DFT results

When a (021) slab of Sc2V3O8 in C2 is calculated with DFT (r2SCAN) (remark: may be polar), the surface energy is 0.99 J m-2. When samarium oxymolybdate in C2/c is calculated with hybrid DFT (HSE06), the cell volume per atom is 13.5 Å3/atom. When Hf4CuN2 in Cmcm (temperature: 300, grain: 20, mass of: N, mass: 56.0) is calculated with Boltzmann equation in the hybrid HSE06, with N's mass set to 56 (remark: without scattering by electrons; metallic, and in good metals electrons carry most of the heat; the lattice part leaves out scattering by electrons, so may be too high), the direction-averaged lattice thermal conductivity κ_lat at 300 K from the HSE06 phonon BTE with one element's atomic mass altered is 11.77 W/m-K, the κL along the highest-κL direction with one element's mass modified (BTE, HSE06, 300 K) is 14.85 W/m-K, the smallest eigenvalue of κ_lat (HSE06, phonon BTE, T = 300 K, one element's mass altered) is 9.77 W/m-K, the ratio of maximum to minimum directional lattice thermal conductivity at 300 K from the Boltzmann transport equation with HSE06 and a modified atomic mass for one element is 1.52, the directionally averaged lattice thermal conductivity of the isotopically pure crystal at 300 K from the Boltzmann transport equation using HSE06, with an altered atomic mass for one element is 11.89 W/m-K and the lattice thermal conductivity along the a axis at 300 K from the Boltzmann transport equation using HSE06, with the mass of one element altered is 14.85 W/m-K. When (CH3NH3)2ZnCl4 in Cmce is calculated with HSE06+D3, the calculated bandgap is 5.14 eV.